Simulation summary

Within r²SCAN+rVV10, Fm-3m TiC(100) on Cmc21 BaZnF4(010) (remark: this method failed a lab check: work of separation) is found to have a work per unit area to separate the interface into two free surfaces of 0.42 J m-2.

Within r²SCAN+rVV10, Ti<sub>2</sub>AlN (0001) (P6<sub>3</sub>/mmc) on NbN (100) (Fm-3m) is found to have a work per unit area to separate the interface into two free surfaces of 3.60 J m-2, a shortest film–substrate distance of 2.08 Å and a contact potential difference of 1.67 eV.

Within r²SCAN+rVV10, AuSn<sub>4</sub> (010) (Ccce) on Pd<sub>3</sub>Sn (100) (Pm-3m) is found to have a work per unit area to separate the interface into two free surfaces of 2.95 J m-2, a shortest film–substrate distance of 2.66 Å and a contact potential difference of -0.87 eV.

TiC (100) (Fm-3m) on NdHg (100) (Pm-3m) was studied in r²SCAN+rVV10, where its work per unit area to separate the interface into two free surfaces equals 2.21 J m-2, its shortest film–substrate distance equals 2.52 Å and its contact potential difference equals 1.40 eV.

Within r²SCAN+rVV10, I-42d MgGeP2(001) on P-1 Nb2Se9(001) is found to have a work per unit area to separate the interface into two free surfaces of 1.13 J m-2, a shortest film–substrate distance of 2.22 Å and an interface dipole of -0.32 eV.

I4/mmm Mn3Ga(001) on Pm-3m KNiF3(100) was studied in r²SCAN+rVV10 (remark: this method failed a lab check: work of separation), where its work per unit area to separate the interface into two free surfaces equals 1.86 J m-2.

Within r²SCAN+rVV10, Nb<sub>3</sub>Ge (100) (Pm-3n) on RhSi (100) (P2<sub>1</sub>3) is found to have a work per unit area to separate the interface into two free surfaces of 3.31 J m-2, a shortest film–substrate distance of 2.45 Å and a contact potential difference of -0.89 eV.

AgInS<sub>2</sub> (110) (I-42d) on AlInP<sub>2</sub> (112) (P-4m2) [zincblende (110)], coincidence cell 2 was studied in r²SCAN+rVV10, where its reversible work per unit area to separate the interface into two free surfaces equals 1.55 J m-2, its shortest cross-interface distance d<sub>min</sub> equals 2.28 Å and its interface dipole equals 0.23 eV.

Pnma Ni2Ge(001) on R3m GeTe(11-20) was studied in r²SCAN+rVV10 (remark: this method failed a lab check: work of separation), where its work per unit area to separate the interface into two free surfaces equals 2.23 J m-2.

Lu<sub>2</sub>WO<sub>6</sub> (001) (P2/c) on Gd<sub>2</sub>O<sub>3</sub> (110) (Ia-3) was studied in r²SCAN+rVV10, where its work per unit area to separate the interface into two free surfaces equals 2.58 J m-2, its shortest film–substrate distance equals 1.89 Å and its interface dipole equals 2.09 eV.

Within r²SCAN+rVV10, FeAl<sub>3</sub>Si<sub>2</sub> (001) (Pbcn) on NiCl<sub>2</sub> (0001) (R-3m) (remark: this method failed a lab check: work of separation) is found to have a work per unit area to separate the interface into two free surfaces of 0.36 J m-2.

PbBr<sub>2</sub> (001) (Pnma) on WS<sub>2</sub> (0001) (P6<sub>3</sub>/mmc) was studied in r²SCAN+rVV10, where its work per unit area to separate the interface into two free surfaces equals 0.25 J m-2, its shortest film–substrate distance equals 3.32 Å and its interface dipole equals -0.02 eV.